DFT results

| compound | system | method | remark | log10(k/s⁻¹) from the adsorbed state at 250 °C |
|---|---|---|---|---|
| amorphous SiO2 with a methylated surface, used as a model of SiOCH, having 2.8 Si-CH3 and 1.4 OH per square nanometer | reaction BuCHCH2 → C6H12(CH3)* (in which the surface's Si-C bond parts, with what it took from the surface in brackets; BuCHCH2 = 1-hexene), 1.45 nm² surface unit cell, gas-phase pressure of 10 Pa | transition-state theory on HSE06-D3(BJ)//r2SCAN+rVV10 | r2SCAN+rVV10 missed its lab check on sticking probabilities; one patch of a glass that a learned potential made; the slab may have a lower form; with estimated vibrations | -23.8 |